Simulation summary

Task: estimate the DFT (PBEsol) result for VCu3 in P63/mmc (remark: not the ground state).
Answer: density of states within about 0.2 eV of the Fermi energy 0.875 states/eV per atom, electron spin polarization in an energy window around E_F 1.14 %, maximum atom-resolved spin moment 1.206 μ_B and ΔE relative to P4/mmm 145.5 meV per atom

Q: What does DFT-LDA give for tetragonal TiFe₂Al in P4/mmm, #123?
A: The density of states within about 0.2 eV of the Fermi energy is 1.148 states/eV per atom, the mean Fermi speed is 2.248 10⁵ m/s, the electron spin polarization in an energy window around E_F is -17.59 % and the maximum atom-resolved spin moment is 0.155 μ_B.

Q: What does r2SCAN+rVV10 give for monoclinic SnTiSSe₃ in Pm, #6?
A: The density of states within about 0.2 eV of the Fermi energy is 0.221 states/eV per atom.

Task: estimate the HSE12s result for orthorhombic MgHf₃Ir₂NiIn₂ in Amm2, #38.
Answer: density of states within about 0.2 eV of the Fermi energy 0.399 states/eV per atom

Q: What does r2SCAN meta-GGA give for Zr2Mn6B in Fm-3m?
A: The density of states within about 0.2 eV of the Fermi energy is 0.588 states/eV per atom, the electron spin polarization in an energy window around E_F is -52.17 % and the maximum atom-resolved spin moment is 2.695 μ_B.

Task: estimate the vdW-DF2 result for orthorhombic Y₂TiFe₃Ge₄ in C222, #21 (constrained to the Y₂MnFe₃Ge₄ lattice).
Answer: density of states within about 0.2 eV of the Fermi energy 0.761 states/eV per atom, electron spin polarization in an energy window around E_F -28.82 % and maximum atom-resolved spin moment 1.483 μ_B

Task: estimate the DFT-LDA result for orthorhombic TaSiCSn in Pmm2, #25 (remark: doubtful).
Answer: density of states within about 0.2 eV of the Fermi energy 0.651 states/eV per atom

Q: What does r2SCAN meta-GGA give for Zr5TaSi4 in P4/m (+1.2% biaxial strain in the (001) plane)?
A: The density of states within about 0.2 eV of the Fermi energy is 0.609 states/eV per atom, the energy difference ΔE with respect to the unstrained lattice is 4.646 meV per atom and the mean in-plane normal stress in the tension-positive convention is 3.370 GPa.